Computed values

Formula & Space group & Functional & Formation energy per atom [eV atom⁻¹] \\
\hline
NaAuO & Cmme & PBEsol & -0.7 \\